Relaxed structures from a DFT study of Mo2C (Pbcn); ζ-Fe2N-type structure, axes a < c < b, in shear on (010) along [001]

They can include metastable forms, forms that only their symmetry keeps from distorting, and reference structures, such as a clean host or a free molecule. Many lattices were held, and may come from another functional.

The crystal (Mo2C), relaxed in r2SCAN with its shear strain held at 1.4% and its other strains free:
{"group": "P2_1/c", "cell": {"a": 5.212, "b": 4.722, "c": 6.054, "beta": 90.8}, "sites": [["C", "4e", 0.2503, 0.5005, 0.1224], ["Mo", "4e", 0.0785, 0.7449, 0.3777], ["Mo", "4e", 0.4196, 0.2454, 0.8786]]}

The crystal (Mo2C), relaxed in r2SCAN with its shear strain held at 3.5% and its other strains free:
{"group": "P2_1/c", "cell": {"a": 5.213, "b": 4.722, "c": 6.058, "beta": 92.0}, "sites": [["C", "4e", 0.2508, 0.5013, 0.1228], ["Mo", "4e", 0.0771, 0.7441, 0.3775], ["Mo", "4e", 0.4183, 0.2456, 0.8799]]}

The crystal (Mo2C), relaxed in r2SCAN with its shear strain held at 7% and its other strains free:
{"group": "P2_1/c", "cell": {"a": 5.22, "b": 4.722, "c": 6.071, "beta": 94.0}, "sites": [["C", "4e", 0.2482, 0.0032, 0.8757], ["Mo", "4e", 0.0844, 0.7456, 0.117], ["Mo", "4e", 0.4256, 0.2424, 0.6215]]}

The crystal (Mo2C), relaxed in r2SCAN with its shear strain held at 10.5% and its other strains free:
{"group": "P2_1/c", "cell": {"a": 5.235, "b": 4.719, "c": 6.092, "beta": 95.99}, "sites": [["C", "4e", 0.253, 0.5061, 0.1273], ["Mo", "4e", 0.0712, 0.7404, 0.3813], ["Mo", "4e", 0.4125, 0.2454, 0.8872]]}

The crystal (Mo2C), relaxed in r2SCAN with its shear strain held at 14% and its other strains free:
{"group": "P2_1/c", "cell": {"a": 5.26, "b": 4.712, "c": 6.12, "beta": 97.96}, "sites": [["C", "4e", 0.2553, 0.5101, 0.1321], ["Mo", "4e", 0.068, 0.7391, 0.3851], ["Mo", "4e", 0.4093, 0.2455, 0.8926]]}

The crystal (Mo2C), relaxed in r2SCAN with its shear strain held at 17.5% and its other strains free:
{"group": "P2_1/c", "cell": {"a": 5.289, "b": 4.707, "c": 6.15, "beta": 99.92}, "sites": [["C", "4e", 0.2417, 0.0151, 0.8618], ["Mo", "4e", 0.0938, 0.7459, 0.1013], ["Mo", "4e", 0.4348, 0.2381, 0.6107]]}

The crystal (Mo2C), relaxed in r2SCAN with its shear strain held at 22.75% and its other strains free:
{"group": "P2_1/c", "cell": {"a": 5.315, "b": 4.73, "c": 6.172, "beta": 102.89}, "sites": [["C", "4e", 0.2657, 0.5235, 0.1509], ["Mo", "4e", 0.0622, 0.7369, 0.3947], ["Mo", "4e", 0.4008, 0.2468, 0.9126]]}

The crystal (Mo2C), relaxed in r2SCAN with its shear strain held at 22.32% and its other strains free:
{"group": "P2_1/c", "cell": {"a": 5.314, "b": 4.719, "c": 6.185, "beta": 102.62}, "sites": [["C", "4e", 0.264, 0.5215, 0.6484], ["Mo", "4e", 0.0628, 0.7368, 0.8942], ["Mo", "4e", 0.4016, 0.2471, 0.4095]]}

The crystal (Mo2C), relaxed in r2SCAN with its shear strain held at 21.88% and its other strains free:
{"group": "P2_1/c", "cell": {"a": 5.312, "b": 4.717, "c": 6.18, "beta": 102.37}, "sites": [["C", "4e", 0.2365, 0.0213, 0.8523], ["Mo", "4e", 0.0981, 0.747, 0.0914], ["Mo", "4e", 0.437, 0.2368, 0.6061]]}

The crystal (Mo2C), relaxed in r2SCAN with its shear strain held at 21% and its other strains free:
{"group": "P2_1/c", "cell": {"a": 5.309, "b": 4.711, "c": 6.179, "beta": 101.87}, "sites": [["C", "4e", 0.2622, 0.5199, 0.1453], ["Mo", "4e", 0.0633, 0.7371, 0.393], ["Mo", "4e", 0.403, 0.2468, 0.906]]}

The crystal (Mo2C), relaxed in PBEsol with its shear strain held at 1.4% and its other strains free:
{"group": "P2_1/c", "cell": {"a": 5.179, "b": 4.707, "c": 6.01, "beta": 90.8}, "sites": [["C", "4e", 0.2498, 0.0004, 0.877], ["Mo", "4e", 0.0805, 0.746, 0.1216], ["Mo", "4e", 0.4211, 0.2451, 0.6227]]}

The crystal (Mo2C), relaxed in PBEsol with its shear strain held at 3.5% and its other strains free:
{"group": "P2_1/c", "cell": {"a": 5.18, "b": 4.707, "c": 6.013, "beta": 92.0}, "sites": [["C", "4e", 0.2495, 0.0011, 0.8767], ["Mo", "4e", 0.0817, 0.7464, 0.1204], ["Mo", "4e", 0.4223, 0.2442, 0.623]]}

The crystal (Mo2C), relaxed in PBEsol with its shear strain held at 7% and its other strains free:
{"group": "P2_1/c", "cell": {"a": 5.185, "b": 4.707, "c": 6.026, "beta": 94.0}, "sites": [["C", "4e", 0.2513, 0.5026, 0.6246], ["Mo", "4e", 0.0755, 0.7423, 0.8775], ["Mo", "4e", 0.4161, 0.2469, 0.3826]]}

The crystal (Mo2C), relaxed in PBEsol with its shear strain held at 10.5% and its other strains free:
{"group": "P2_1/c", "cell": {"a": 5.198, "b": 4.705, "c": 6.045, "beta": 95.99}, "sites": [["C", "4e", 0.2523, 0.5052, 0.6275], ["Mo", "4e", 0.0724, 0.7402, 0.8798], ["Mo", "4e", 0.4131, 0.2474, 0.3867]]}

The crystal (Mo2C), relaxed in PBEsol with its shear strain held at 14% and its other strains free:
{"group": "P2_1/c", "cell": {"a": 5.223, "b": 4.697, "c": 6.073, "beta": 97.96}, "sites": [["C", "4e", 0.2545, 0.5098, 0.6326], ["Mo", "4e", 0.0688, 0.7388, 0.8838], ["Mo", "4e", 0.4096, 0.2475, 0.3924]]}

The crystal (Mo2C), relaxed in PBEsol with its shear strain held at 17.5% and its other strains free:
{"group": "P2_1/c", "cell": {"a": 5.252, "b": 4.691, "c": 6.101, "beta": 99.93}, "sites": [["C", "4e", 0.2577, 0.5154, 0.6392], ["Mo", "4e", 0.0657, 0.7378, 0.8879], ["Mo", "4e", 0.4061, 0.248, 0.3991]]}

The crystal (Mo2C), relaxed in PBEsol with its shear strain held at 21.88% and its other strains free:
{"group": "P2_1/c", "cell": {"a": 5.274, "b": 4.706, "c": 6.12, "beta": 102.4}, "sites": [["C", "4e", 0.264, 0.5229, 0.65], ["Mo", "4e", 0.0629, 0.737, 0.8927], ["Mo", "4e", 0.4015, 0.2484, 0.411]]}

The crystal (Mo2C), relaxed in PBEsol with its shear strain held at 20.08% and its other strains free:
{"group": "P2_1/c", "cell": {"a": 5.267, "b": 4.694, "c": 6.119, "beta": 101.37}, "sites": [["C", "4e", 0.2391, 0.0194, 0.8552], ["Mo", "4e", 0.0965, 0.7483, 0.0949], ["Mo", "4e", 0.4359, 0.2372, 0.6092]]}

The crystal (Mo2C), relaxed in PBEsol with its shear strain held at 21% and its other strains free:
{"group": "P2_1/c", "cell": {"a": 5.271, "b": 4.699, "c": 6.121, "beta": 101.9}, "sites": [["C", "4e", 0.2377, 0.0212, 0.8527], ["Mo", "4e", 0.0974, 0.7484, 0.0921], ["Mo", "4e", 0.4365, 0.237, 0.6082]]}

The crystal (Mo2C), relaxed in RPBE with its shear strain held at 1.4% and its other strains free:
{"group": "P2_1/c", "cell": {"a": 5.245, "b": 4.763, "c": 6.087, "beta": 90.8}, "sites": [["C", "4e", 0.2502, 0.5005, 0.6233], ["Mo", "4e", 0.0788, 0.7461, 0.8773], ["Mo", "4e", 0.4195, 0.2467, 0.3783]]}

The crystal (Mo2C), relaxed in RPBE with its shear strain held at 3.5% and its other strains free:
{"group": "P2_1/c", "cell": {"a": 5.247, "b": 4.763, "c": 6.092, "beta": 92.0}, "sites": [["C", "4e", 0.2507, 0.5011, 0.1236], ["Mo", "4e", 0.0776, 0.7454, 0.377], ["Mo", "4e", 0.4183, 0.247, 0.8795]]}

The crystal (Mo2C), relaxed in RPBE with its shear strain held at 7% and its other strains free:
{"group": "P2_1/c", "cell": {"a": 5.253, "b": 4.763, "c": 6.104, "beta": 94.0}, "sites": [["C", "4e", 0.2516, 0.5029, 0.125], ["Mo", "4e", 0.075, 0.7436, 0.3779], ["Mo", "4e", 0.4158, 0.2471, 0.8825]]}

The crystal (Mo2C), relaxed in RPBE with its shear strain held at 10.5% and its other strains free:
{"group": "P2_1/c", "cell": {"a": 5.269, "b": 4.759, "c": 6.125, "beta": 95.99}, "sites": [["C", "4e", 0.2528, 0.5057, 0.1279], ["Mo", "4e", 0.0718, 0.7415, 0.3806], ["Mo", "4e", 0.4128, 0.247, 0.8866]]}

The crystal (Mo2C), relaxed in RPBE with its shear strain held at 14% and its other strains free:
{"group": "P2_1/c", "cell": {"a": 5.295, "b": 4.751, "c": 6.154, "beta": 97.96}, "sites": [["C", "4e", 0.245, 0.0099, 0.8674], ["Mo", "4e", 0.0905, 0.747, 0.1079], ["Mo", "4e", 0.4316, 0.2401, 0.6154]]}

The crystal (Mo2C), relaxed in RPBE with its shear strain held at 17.5% and its other strains free:
{"group": "P2_1/c", "cell": {"a": 5.323, "b": 4.745, "c": 6.186, "beta": 99.92}, "sites": [["C", "4e", 0.258, 0.5149, 0.1386], ["Mo", "4e", 0.0655, 0.739, 0.3887], ["Mo", "4e", 0.4063, 0.2473, 0.898]]}

The crystal (Mo2C), relaxed in RPBE with its shear strain held at 22.75% and its other strains free:
{"group": "P2_1/c", "cell": {"a": 5.351, "b": 4.763, "c": 6.217, "beta": 102.87}, "sites": [["C", "4e", 0.2646, 0.5225, 0.15], ["Mo", "4e", 0.0626, 0.7379, 0.3942], ["Mo", "4e", 0.4012, 0.2479, 0.9107]]}

The crystal (Mo2C), relaxed in RPBE with its shear strain held at 21% and its other strains free:
{"group": "P2_1/c", "cell": {"a": 5.344, "b": 4.749, "c": 6.215, "beta": 101.87}, "sites": [["C", "4e", 0.2618, 0.5196, 0.6455], ["Mo", "4e", 0.0636, 0.738, 0.8925], ["Mo", "4e", 0.4032, 0.2479, 0.4051]]}
